First-principles data

Task: estimate the r²SCAN result for sulfur substituting for nitrogen (4-fold site) in TaBa₅N₄F₂ (Cm) (1 in 12).
Answer: lattice parameter along the a axis 6.505 angstrom, unit-cell edge length b 10.42 angstrom, unit cell dimension c 7.957 angstrom, average distance from the dopant atom to the nearest neighboring atom 2.458 angstrom and relative change in mean atomic volume 2.817 %

Q: What does r²SCAN give for lanthanum substituting for barium in CuBa₂O₃ (Immm) (1 in 10)?
A: The lattice parameter along the a axis is 3.742 angstrom, the unit-cell edge length b is 4.169 angstrom, the unit cell dimension c is 12.96 angstrom, the average distance from the dopant site to its 7 nearest neighbors is 2.552 angstrom and the relative change in mean atomic volume is -0.993 %.